Simulation summary

* polar orthorhombic Hf$_{0.5}$Zr$_{0.5}$O$_{2}$ (space group Pca2_1) with 6.25% of the cations replaced by Y and 3.12% of the anions replaced by H, no applied stress, random alloy modelled by one Hf$_{15}$Zr$_{15}$Y$_{2}$O$_{62}$H$_{2}$ SQS, single-domain, axis convention: 1 the longest axis, 3 parallel to P on the fluorite-referenced branch: r²SCAN (remark: not checked against measurements) elastic constant C11 357 GPa, elastic constant C22 389 GPa, elastic constant C33 384 GPa, elastic constant C23 128 GPa, elastic constant C13 106 GPa, elastic constant C12 138 GPa
* bare Au(111), ordered monolayer of the phosphonic acid C10H6F17O3P (R-PO(OH)2 → RPO3* + H2, R = 1H,1H,2H,2H-perfluorodecyl), 3.43 molecules per nm², 1 per cell: rev-vdW-DF2 (remark: without the herringbone reconstruction) number of gauche bonds in the tails 0 per cell, mean number of bonds to the surface 3 per molecule, mean bond length from the molecule's O to the surface's Au 2.17 Å
* amorphous In-Ga-Zn oxide (In:Ga:Zn = 5:1:3), In atom (bonded to 5 O; 2.48 Å from the defect) at interstitial H (charge -1; as a hydroxyl; nearest metals Zn at 2.3 Å, Zn at 2.4 Å, In at 2.5 Å, Zn at 2.7 Å and Ga at 2.8 Å): r²SCAN (remark: such values missed their lab check, which had only other elements; a learned potential made the glass; the structure isn't a minimum in HSE06; it may ionize in a larger cell; metals trap two of the electrons, and in HSE06 such forms are almost never as stable as charge +1; includes a lasting rearrangement of the glass) quadrupole coupling C_Q of ¹¹⁵In -214 MHz, field-gradient asymmetry η 0.48
* the aqueous cleavage of the Si-N bond of Si(SiH3)3-NHSiH3 (a cluster model of silicon-rich nitride) by HF, 3 further explicit waters, etchant at 1 mol/L, associative path: LC-ωPBE-D3(BJ)/SMD//B3LYP-D4 (remark: this method missed its lab check; ωB97M-V's Si-N barriers are far below those from measured etch rates) Gibbs energy barrier at 25 °C (largest rise from the reactants or any minimum reached first) 58.4 kJ/mol, log10 of the Eyring rate per bond in s⁻¹ (25 °C, 1 mol/L of etchant) 2.6
* reaction CH$_{3}$CH(CH$_{3}$)CH(CH$_{3}$)CH$_{3}$* → CH$_{3}$CH(CH$_{3}$)C(CH$_{3}$)CH$_{3}$* + H* on RuAl(110): non-spin-polarized r²SCAN+rVV10//rev-vdW-DF2 in VASP (remark: the same calculation in rev-vdW-DF2 missed its lab check; these minima needn't be the lowest) forward barrier from the local minimum just before the transition state 0.963 eV, reverse barrier from the local minimum just after the transition state 0.556 eV
* reaction MoO2(acac)2* → MoO(acac)2* + O* on Mo(321) precovered with 1.2 acac per nm², 1.67 nm² cell, acac: acetylacetonate: RPBE//rev-vdW-DF2 (remark: the saddle has no imaginary mode on a rigid slab; the top lies below the separated reactants or products) activation barrier from the adsorbed reactant -0.35 eV, energy of the transition state relative to the gas-phase reactant -2.58 eV
* ferroelectric Pca2_1 Hf$_{0.5}$Zr$_{0.5}$O$_{2}$(001) film sandwiched between W(110) electrodes under short-circuit conditions, 8 cation planes thick, ordered alloy, bcc W strained to fit the film, single domain, polarization counted from cubic fluorite, with Ge in place of all the outermost cations at its top interface, polarized away from the top interface: RPBE on r²SCAN+rVV10 geometries (remark: not checked against measurements; an interface reacted) shift of the top interface's electron barrier from the stoichiometric interface's 1.08 eV
* α-AlF3(01-12) at its fivefold site, ligand transfer F* + B(CH3)3 → CH3* + BF(CH3)2, which hands CH3 to a top Al atom (originally bonded to 5 F), 1.92 nm² cell: HSE06-D3(BJ)//r²SCAN+rVV10 (remark: not checked against measurements) adsorption energy before reaction (negative if bound) -0.63 eV, reaction energy (from the separated reactants to the separated products) 1.21 eV, reaction energy (from the separated reactants to the adsorbed products, before desorption) -0.04 eV, desorption energy of the gaseous product 1.25 eV
* tetragonal niobium trialuminide (space group I4/mmm), vacancy-mediated migration of gallium, occupying the Al lattice site, associated with a missing Al atom: optB86b-vdW on r²SCAN geometries (remark: not checked against measurements) solute-vacancy binding energy (positive if they attract) -0.01 eV
* reaction Ti(N(CH3)2)2Cl2* → Ti(N(CH3)2)2Cl* + Cl* on Si-terminated C54-TiSi2(111) precovered with 13.9 H per nm², slab area 1.36 × 10⁻¹⁴ cm² per cell: rev-vdW-DF2 (remark: this method missed its lab check on clean surfaces' barriers; the surface itself rearranges; may include a further rebuilding of the surface) activation barrier from the adsorbed reactant 0.96 eV
* hafnium zirconate (space group Pc), C$_{\mathrm{O}}$-Ta$_{\mathrm{Hf}}$ associate, polar orthorhombic phase, Hf and Zr in alternate (001) planes, charge -3, on the O site with 2 Hf at 2.13 to 2.25 Å and 2 Zr at 2.13 to 2.26 Å, atom: Ta with 1 C at 1.98 Å and 5 O at 2.11 to 2.27 Å, part of the defect: r²SCAN Bader charge of Ta (ground state) 2.05 e
* Ga on the As sublattice near the interface of an In$_{0.5}$Ga$_{0.5}$As film pseudomorphic to InP(001), in the In$_{0.5}$Ga$_{0.5}$As, 1.0 Å away from interface 1, site bonded to 1 gallium and 3 indium atoms: HSE (remark: one site in one model; one charge is only metastable; not converged with the cell's size; this method missed its lab check) vertical level above valence band of In0.5Ga0.5As (charge +1 to 0) 0.14 eV, relaxation energy after the vertical transition (charge +1 to 0) 0.23 eV, mass-weighted displacement ΔQ between the charge states (+1/0) 4.1 amu^½ Å
* cubic hafnium monocarbide (space group Fm-3m), Mn impurity, chemical potentials bounded by the elemental phases or spontaneous vacancy formation, competing compounds not considered: optB86b-vdW on r²SCAN geometries (remark: the same calculation in r2SCAN missed its lab check) equilibrium activation energy of diffusion by C vacancies, from its most stable site (Hf-rich) 4.18 eV, equilibrium activation energy of diffusion by C vacancies, from its most stable site (C-rich) 8.43 eV
* β-Ga2O3 (space group C2/m), Al on Ga's site next to a vacancy of O, on the Ga site with 6 O neighbours at a mean 2.00 Å and the O site with 4 Ga neighbours at a mean 2.01 Å, net spin 0 μB at charge +2 and 1 μB at charge +1, in a metastable form at charge +1: HISS (remark: one charge is never the lowest (negative U); it has rearranged away from the named sites; the pair isn't bound at some charges; from an extrapolated curve; such values missed their lab check) relaxation energy (charge +1, from the geometry of charge +2) 1.00 eV, Huang Rhys factor (charge +1, from the geometry of charge +2) 31
* cubic carborundum (space group F-43m), Si-site Nb at a perfect (undissociated) screw dislocation, Burgers vector 1/2⟨110⟩, line along ⟨110⟩, core structure: glide set, reconstructed with a double period, one defect per 12.3 Å of line: dielectric-dependent r²SCAN hybrid on r²SCAN geometries (remark: the same calculation in r2SCAN missed its lab check in Si) binding energy to the dislocation (positive if they attract, charge +1) 1.27 eV
* PbZrO3 (space group Pbam), interstitial Pt, in the growth that favours it most, with chemical potentials relative to the elements of 0 eV for Pt: r²SCAN with HSE06 band edges (remark: a lower state may be missing; not checked against measurements) formation energy with Fermi level at valence band top (charge -2) 8.89 eV, formation energy with Fermi level at valence band top (charge -3) 12.62 eV, formation energy with Fermi level at valence band top (charge -4) 15.83 eV, formation energy with Fermi level in mid gap 2.51 eV
* amorphous InGaZnO4 with 6.9 OH per nm², C atom (in C2H5Al; bonded to 2 H, C and Al) of the adsorbed product of the step O-H* + O-AlEt2* → (O)2AlEt* + C2H6 (earlier: AlEt3 monomer binds at O-H and loses Et as C2H6), coverage 0.86 per nm²: PBEsol ΔSCF on r²SCAN+rVV10 geometries (remark: its lab check passed, but had no case like this; one small patch, and a learned potential made the glass; the surface is metastable, as it has a lower form; the product may have lower forms) core-level C 1s binding energy (from the vacuum level of the adsorbate-free surface, calibrated to one measured line) 287.86 eV
* [Ag(C$_{3}$H$_{2}$O$_{4}$)(OH)]²⁻ in aqueous solution, linear, singlet, ligand bound by 1 carboxyl O; ligand, in any protonation state: malonate: B3LYP-D4/C-PCM with no outer waters highest harmonic wavenumber 3799 cm-1
* reaction 1/2 Ni(s) + CH3CH2I(g) → 1/2 NiI2(s) + 3/4 C(s) + 5/4 CH4(g): RPBE//rev-vdW-DF2 (remark: not checked against measurements) electronic reaction energy -0.65 eV, reaction free energy with each gas at 1 bar (200 °C) -0.67 eV, reaction free energy with each gas at 1 bar (300 °C) -0.67 eV, reaction free energy with each gas at 1 bar (400 °C) -0.67 eV
* Si4O5N2 on Si(001), Si atom (bonded to 1 O at 1.61 Å, 1 H at 1.80 Å and 2 Si at 2.35 to 2.39 Å; 2.0 Å from the defect's centre; 1.0 Å into the Si from the interface) at a regular Si-Si bond with added F (charge +1; 0.9 Å into the Si from the interface) in a stack: HSE (remark: one small model of the interface) intrinsic-atomic-orbital (IAO) charge of Si (ground state) 0.86 e
* c-boron nitride, C$_{\mathrm{N}}$-Si$_{\mathrm{B}}$ associate, global-minimum configuration found for each charge state: r²SCAN (remark: not checked against measurements) lowest principal value of the elastic dipole (positive if it expands the crystal) (charge +1, Fermi level at the valence band top) 16.9 eV, middle principal value of the elastic dipole (positive if it expands the crystal) (charge +1, Fermi level at the valence band top) 22.9 eV, highest principal value of the elastic dipole (positive if it expands the crystal) (charge +1, Fermi level at the valence band top) 22.9 eV
* Ti2N (space group P42/mnm), interstitial Br, another low site, Br takes a site of N and pushes that atom out, Br next to 6 Ti, host N displaced off the lattice sites, 0.04 Å from the nearest ideal N site: r²SCAN+rVV10 on rescaled r²SCAN geometries (remark: not checked against measurements) relative energy (above r2SCAN's most stable site, which has Br next to 8 Ti and 4 N; without zero-point energy) 0.06 eV
* amorphous In-Ga-Zn oxide (In:Ga:Zn = 5:1:6), O atom (bonded to 3 In; 2.85 Å from the defect) at an O vacancy holding one H (charge +1; as H on metal; the missing O was bonded to 3 In and 1 Ga; nearest metals Ga at 1.7 Å, In at 2.4 Å, In at 2.4 Å, In at 2.8 Å and Zn at 3.5 Å): r²SCAN (remark: not checked against measurements; a learned potential made the glass; without the cell's charged background, about 0.2 eV higher per unit of positive charge; with the core hole its sign may differ) initial-state O 1s binding-energy shift (relative to its element's mean in the defect-free film) 0.04 eV, initial-state O 1s binding-energy shift (relative to the same atom without the defect) 0.34 eV
* transition state for the gas-phase ligand-exchange reaction Pt(CH$_{3}$)$_{2}$F$_{4}$ + Al(CH$_{3}$)$_{3}$ → Pt(CH$_{3}$)$_{3}$F$_{3}$ + Al(CH$_{3}$)$_{2}$F, singlet PES: ωB97X-D3(BJ) Al-F distance (forming bond) 1.82 Å, Al-F Mayer bond order (forming bond) 0.57